Computed values

* NbMo5 intermetallic (Cmmm, no. 65): r²SCAN mass per unit volume 9.92 g/cc, signed distance to the hull of all other phases (positive above) 0 meV per atom, crystal binding energy relative to isolated atoms 5.83 eV/atom, DOS at the Fermi level 0.49 per eV per atom
* niobium indium carbide Nb4InC2 (Cmcm, no. 63): r²SCAN mass per unit volume 8.12 g/cc, signed distance to the hull of all other phases (positive above) 149 meV per atom, crystal binding energy relative to isolated atoms 6.60 eV/atom, DOS at the Fermi level 0.47 per eV per atom
* CuAsTe (Pnma): r²SCANh mass per unit volume 5.98 g/cc, signed distance to the hull of all other phases (positive above) -12 meV per atom
* Y4Ga2N (I4/mmm): r²SCAN+rVV10 mass per unit volume 5.23 g/cc, signed distance to the hull of all other phases (positive above) 89 meV per atom, crystal binding energy relative to isolated atoms 5.00 eV/atom, DOS at the Fermi level 0.44 per eV per atom
* Li2CuGe2 (R-3m): r²SCAN mass per unit volume 5.15 g/cc, signed distance to the hull of all other phases (positive above) 163 meV per atom, crystal binding energy relative to isolated atoms 3.09 eV/atom, DOS at the Fermi level 0.23 per eV per atom
* Mg(SH)Cl (P63mc): r²SCAN+rVV10 mass per unit volume 2.09 g/cc, signed distance to the hull of all other phases (positive above) 45 meV per atom, crystal binding energy relative to isolated atoms 3.42 eV/atom
* copper indium selenide CuIn3Se5 (P1, no. 1): r²SCAN mass per unit volume 5.41 g/cc, signed distance to the hull of all other phases (positive above) 5 meV per atom, crystal binding energy relative to isolated atoms 3.27 eV/atom
* niobium silicide Nb5Si3 (I4/mcm, no. 140): r²SCAN+rVV10 mass per unit volume 7.11 g/cc, signed distance to the hull of all other phases (positive above) -61 meV per atom, crystal binding energy relative to isolated atoms 6.79 eV/atom, DOS at the Fermi level 0.37 per eV per atom; vs experimental value: density = 7.09 g/cm³ (α, tetragonal, from X-rays)
* Ag18Bi5PdSe18 (P1): r²SCAN+rVV10 mass per unit volume 7.69 g/cc, signed distance to the hull of all other phases (positive above) 62 meV per atom, crystal binding energy relative to isolated atoms 3.10 eV/atom, DOS at the Fermi level 0.19 per eV per atom
* Ti9GeO20 (C2/m, no. 12): r²SCAN mass per unit volume 4.42 g/cc, signed distance to the hull of all other phases (positive above) 20 meV per atom, crystal binding energy relative to isolated atoms 6.58 eV/atom
* LuSb24As7S48 (Cm, no. 8): r²SCAN+D4 mass per unit volume 4.41 g/cc, signed distance to the hull of all other phases (positive above) 18 meV per atom
* titanium germanide Ti2Ge (I4/mcm, no. 140): r²SCAN+rVV10 mass per unit volume 5.82 g/cc, signed distance to the hull of all other phases (positive above) 58 meV per atom, crystal binding energy relative to isolated atoms 5.26 eV/atom, DOS at the Fermi level 0.43 per eV per atom
* Cu2SrGeSe4 (P3_121, no. 152): r²SCAN mass per unit volume 5.20 g/cc, signed distance to the hull of all other phases (positive above) 20 meV per atom, crystal binding energy relative to isolated atoms 3.75 eV/atom; vs experimental value: Cu2SrGeSe4 (orthorhombic, Ama2): density = 5.279 g/cm³ (single crystal, from X-ray cell)
* ScSeI (Pmmn, no. 59): rev-vdW-DF2 mass per unit volume 4.56 g/cc, signed distance to the hull of all other phases (positive above) -1 meV per atom
* CrSc16Ge15O56 (R-3m, no. 166): r²SCAN mass per unit volume 5.16 g/cc, signed distance to the hull of all other phases (positive above) 7 meV per atom, crystal binding energy relative to isolated atoms 6.02 eV/atom
* titanium nitride Ti6N5 (C2/m, no. 12): r²SCAN mass per unit volume 5.25 g/cc, signed distance to the hull of all other phases (positive above) 27 meV per atom, crystal binding energy relative to isolated atoms 6.56 eV/atom, DOS at the Fermi level 0.47 per eV per atom
* Ni13Pd2 intermetallic (P-1, no. 2): r²SCAN mass per unit volume 9.52 g/cc, signed distance to the hull of all other phases (positive above) 108 meV per atom, crystal binding energy relative to isolated atoms 4.48 eV/atom, DOS at the Fermi level 1.16 per eV per atom
* Pt (Fm-3m), no spin: r²SCAN mass per unit volume 21.18 g/cc, crystal binding energy relative to isolated atoms 5.65 eV/atom; vs experimental value: Pt (Fm-3m): density = 21.4 g/cm³ (at STP), cohesive energy = 565.3 kJ/mol (enthalpy of atomisation)
* Co2O5As (I4_1/amd, no. 141): r²SCAN mass per unit volume 4.87 g/cc, signed distance to the hull of all other phases (positive above) 98 meV per atom, crystal binding energy relative to isolated atoms 4.55 eV/atom, DOS at the Fermi level 0.16 per eV per atom
* magnesium titanium nitride MgTiN2 (I-42d, no. 122): r²SCAN mass per unit volume 3.33 g/cc, signed distance to the hull of all other phases (positive above) 123 meV per atom, crystal binding energy relative to isolated atoms 5.44 eV/atom
* K2Sn(SeO4)2 (R-3m): r²SCAN mass per unit volume 4.10 g/cc, signed distance to the hull of all other phases (positive above) 175 meV per atom, crystal binding energy relative to isolated atoms 3.79 eV/atom
* Si3B (I-42d, no. 122), spin-unpolarized: r²SCAN mass per unit volume 2.46 g/cc, DOS at the Fermi level 0.442 per eV per atom
* CsGa7 (R-3m): r²SCAN mass per unit volume 5.60 g/cc, signed distance to the hull of all other phases (positive above) -45 meV per atom, crystal binding energy relative to isolated atoms 2.73 eV/atom, DOS at the Fermi level 0.20 per eV per atom
* zirconium palladium oxide Zr4Pd2O (Fd-3m, no. 227): r²SCAN mass per unit volume 8.07 g/cc, signed distance to the hull of all other phases (positive above) 3 meV per atom, crystal binding energy relative to isolated atoms 6.07 eV/atom, DOS at the Fermi level 0.87 per eV per atom